According to PBE0@PBE, tetragonal double perovskite Sr2CdWO6 in I4/m has a computed band gap of 5.6 eV.